r²SCAN+rVV10 shifted to the HSE06 gap run on RbScPuCl6 (P-31c) finished: refractive index in the long-wavelength limit = 2.16, high-frequency dielectric constant = 4.68, zero-frequency electronic birefringence Δn(0) = 0.637, 589 nm birefringence = 1.585, direct absorption edge (α = 1 μm⁻¹) = 1.10 eV, calculated absorption edge offset above Eg = 0.02 eV
r²SCAN shifted to the HSE06 gap run on CuBS2 (P2_1, monoclinic) finished: calculated absorption edge offset above Eg = 0.02 eV, direct absorption edge (α = 10 μm⁻¹) = 2.18 eV, direct optical absorption coefficient α at λ = 589 nm = 4.6 per μm, ideal solar conversion efficiency of a 0.5 micron thick PV cell without phonon-assisted absorption = 22.4 %
r²SCAN+rVV10 shifted to the HSE06 gap run on rubidium nickel uranium telluride Rb2Ni2UTe4 (P-1, triclinic) finished: calculated absorption edge offset above Eg = 0.16 eV, direct absorption edge (α = 10 μm⁻¹) = 1.60 eV, direct optical absorption coefficient α at λ = 589 nm = 25 per μm, ideal solar conversion efficiency of a 0.5 micron thick PV cell without phonon-assisted absorption = 27.9 %
r2SCAN run on intermetallic Zn4Ga4Al (I4/mmm, tetragonal) finished: (ρλ)_max (worst transport axis) = 7.22 ×10⁻¹⁶ Ω m²
r²SCAN+rVV10 run on KAcZnS3 (P21/m) finished: calculated Eg = 3.0 eV
r2SCAN run on intermetallic ZrTaSn (P4/nmm, tetragonal) finished: average atomic basin volume of zirconium from Bader analysis = 17.2 Å3, average atomic basin volume of tantalum from Bader analysis = 18.8 Å3, average atomic basin volume of tin from Bader analysis = 27.4 Å3
HSE06 run on potassium indium sulfide KIn3S5 (C2/m, monoclinic) finished: calculated Eg = 2.4 eV
r²SCAN+rVV10 run on RbK5I6 (C2/m) finished: density of states effective mass for electrons = 0.34 m_e, effective density of states at the conduction band edge at room temperature = 4.9e+18 cm^-3, energy separation between the two lowest conduction bands = 1.25 eV, hole eff. mass = 2.4 m_e, mh* (DOS) = 4.0 m_e, NV (300 K) = 2e+20 cm^-3
r2SCAN run on palladium gold germanide Pd8Au2Ge (C2/m, monoclinic) finished: 4p orbital population per Ge atom (occupied states) = 2.5, DOS-weighted average of E − EF over occupied Ge 4p states = -4.42 eV
r²SCAN shifted to the HSE06 gap run on chromium tungsten oxide CrW3O12 (P1, triclinic) finished: direct absorption edge (α = 1 μm⁻¹) = 3.11 eV, calculated absorption edge offset above Eg = 0.12 eV, direct absorption edge (α = 10 μm⁻¹) = 3.40 eV, direct optical absorption coefficient α at λ = 589 nm = 0.00 per μm, ideal solar conversion efficiency of a 0.5 micron thick PV cell without phonon-assisted absorption = 3.5 %
r2SCAN run on intermetallic Ba3Sr6Zn (P-3m1, trigonal) finished: stiffness coefficient c11 = 20.3 GPa, stiffness coefficient c12 = 6.8 GPa, stiffness coefficient c13 = 4.5 GPa, stiffness coefficient c33 = 28.3 GPa, stiffness coefficient c44 = 6.3 GPa, stiffness coefficient c14 = -4.2 GPa
r²SCAN+rVV10 run on C22H38F6MnN8O4P (P-1) finished: cell volume per atom = 9 Å^3/atom
r2SCAN run on intermetallic Sr2Au3Al5 (Ibam, orthorhombic) finished: unscreened Drude ħω_p = 4.36 eV, minimum unscreened ħω_p over polarizations = 4.00 eV, lowest plasmon frequency = 12.13 eV, localized surface plasmon resonance quality factor −ε1/ε2 at 633 nm = 0.51, solar absorptance at zero transmittance = 34 %, visible light transmission (VLT) through a 10 nm film = 31 %
r2SCAN run on cerium nickel scandium selenide CeNiScSe3 (Cmcm, orthorhombic) finished: μ_0M_s = 0.093 T, spin polarization of the density of states at the Fermi level = 64 %
r²SCAN + spin-orbit coupling run on barium lanthanum selenide Ba2La2Se5 (Cmce, orthorhombic) finished: ΔSO = 0.43 eV, spin splitting of the valence band = 0.00 meV, valence-band spin-splitting coefficient α = 0.00 eV Å, conduction-band spin splitting Δc = 0.00 meV, k-linear conduction-band spin-splitting coefficient = 0.00 eV Å
r2SCAN run on orthorhombic tungsten trioxide (Pbcn, orthorhombic) finished: electron band mass = 0.45 m_e; vs experiment: WO3 (P21/c): electron mass 0.9 m_e (298 K, approximate value)